Formula & Case & Functional & Remark & P.E. w.r.t. the resting slab and a non-interacting projectile [eV] \\
\hline
non-crystalline SiO2 with Si-CH3 groups at 4.1 per nm² & one impact of a neutral 25 eV Ar atom, incident along the normal, on a line that passes 0.98 Å from H 1.2 Å above the top and 1.54 Å from H 1.4 Å above the top, slab at 0 K, at the moment of the greatest force on the projectile & r²SCAN+rVV10 on r²SCAN geometries & not checked against measurements; one trajectory, not a mean; a learned potential made the glass & 10.51 \\